{"formula": "Ta (tantalum metal)", "sg": "P42/mnm, #136", "case": "diffusion of interstitial B", "xc": "PBEsol on rescaled r2SCAN geometries", "remark": "the same calculation in r2SCAN missed its lab check on diffusivities", "migration barrier for diffusion in three dimensions (without zero-point energy) [eV]": 1.12, "migration barrier for diffusion in three dimensions (with zero-point energy from r2SCAN) [eV]": 1.08}
{"formula": "RuO2 (ruthenium(IV) oxide)", "sg": "P42/mnm, #136", "case": "diffusion of interstitial B", "xc": "r2SCAN+rVV10 on rescaled r2SCAN geometries", "remark": "not checked against measurements; run without spin, though r2SCAN would give the crystal moments", "migration barrier for diffusion in three dimensions (without zero-point energy) [eV]": 2.50, "migration barrier for diffusion in three dimensions (with zero-point energy from r2SCAN) [eV]": 2.45}
{"formula": "Mo3Al", "sg": "Pm-3n, #223", "case": "diffusion of interstitial B", "xc": "r²SCAN", "remark": "not checked against measurements", "migration barrier for diffusion in three dimensions (without zero-point energy) [eV]": 0.61, "migration barrier for diffusion in three dimensions (with zero-point energy) [eV]": 0.57}
{"formula": "W (tungsten)", "sg": "Pm-3n, #223", "case": "diffusion of interstitial P", "xc": "RPBE on rescaled r2SCAN geometries", "remark": "not checked against measurements", "migration barrier for diffusion in three dimensions (without zero-point energy) [eV]": 0.48, "migration barrier for diffusion in three dimensions (with zero-point energy from r2SCAN) [eV]": 0.46}
{"formula": "TiAlN2", "sg": "I41/amd", "case": "Br migration by the interstitial mechanism, at rest Br takes a site of N and pushes that atom out", "xc": "RPBE on rescaled r2SCAN geometries", "remark": "not checked against measurements; the small cell strains the interstitial, raising its energy; the small cell strains the saddle, raising its energy; a lower path may have been missed", "migration barrier for diffusion in three dimensions (without zero-point energy) [eV]": 4.14, "migration barrier for diffusion in three dimensions (with zero-point energy from r2SCAN) [eV]": 4.13}
{"formula": "IrO2 (iridium dioxide)", "sg": "P42/mnm, #136", "case": "diffusion of interstitial Cl, in its equilibrium configuration Cl kicks out a host O atom and occupies its site", "xc": "PBEsol on rescaled r2SCAN geometries", "remark": "not checked against measurements; an unconverged hop may be higher; a lower path may have been missed; reaching this path from the most stable site may cost more", "migration barrier for diffusion in three dimensions (without zero-point energy) [eV]": 0.74, "migration barrier for diffusion in three dimensions (with zero-point energy from r2SCAN) [eV]": 0.73}
{"formula": "Hf (hafnium)", "sg": "P63/mmc, #194", "case": "diffusion of interstitial B", "xc": "RPBE on rescaled r2SCAN geometries", "remark": "the same calculation in r2SCAN missed its lab check on diffusivities", "migration barrier for diffusion in three dimensions (without zero-point energy) [eV]": 2.13, "migration barrier for diffusion in three dimensions (with zero-point energy from r2SCAN) [eV]": 2.09}